Calculated properties

With r2SCAN on HSE06 geometries, we obtain for the Si–Zn complex (Si_Ga–Zn_Ga) in beta-gallium sesquioxide (charge +1, spin 1/2, on the Ga site with 4 O at a mean 1.84 Å and the Ga site with 4 O at a mean 1.84 Å, about C1 symmetry, nucleus: Ga with 4 O at 1.82 to 1.87 Å, 3.25 Å from the atom with the most spin) (remark: the sign means little, as η is near 1) a quadrupole coupling eQVzz/h of ⁶⁹Ga of 19.0 MHz. Calculations on Mn on Ga's site next to interstitial N in wurtzite GaN (space group P63mc) (charge +1, spin 2, about Cs symmetry, nucleus: Ga with 4 N at 1.89 to 1.91 Å, 3.54 Å from the atom with the most spin) with PBEsol on HSE06 geometries (remark: a state with opposed spins is lower; not HSE06's ground state) yield a quadrupole coupling eQVzz/h of ⁶⁹Ga of 32.8 MHz and a net spin on the atom (in its Voronoi cell) of -0.002 electrons.